Simulation summary

According to ωB97X-D3(BJ), TaH2(CH3)Cl2 + AlH3 → TaH3Cl2 + AlH2(CH3) (gas-phase ligand exchange) has a length of the newly formed Ta–H bond in the first product of 1.73 angstrom, a Ta–H Mayer bond order in the first product (new bond) of 0.95, a Hirshfeld charge q(Ta) in the first product of 0.52 e, an Al-C distance (new bond, second product) of 1.95 angstrom, a Mayer bond index for the Al-C bond formed in the second product of 1.07 and a Hirshfeld charge at the Al center of the second product of 0.52 e.